First-principles data

r²SCAN with HSE06 band edges gives Zn on P's site in KZn4P3 (R-3m) (site 3b at 0 0 0.5) (remark: further charges may be stable) an unpaired electron count at charge 0 of 1 and an unpaired electron count at charge -1 of 0.00.

r²SCAN with HSE06 band edges predicts that Se vacancy in Ga5P3Se3 (Pmm2) (site 1b at 0 0.5 0.26) has an unpaired electron count at charge 0 of 0.00, an unpaired electron count at charge -1 of 1 and an unpaired electron count at charge -2 of 0.00.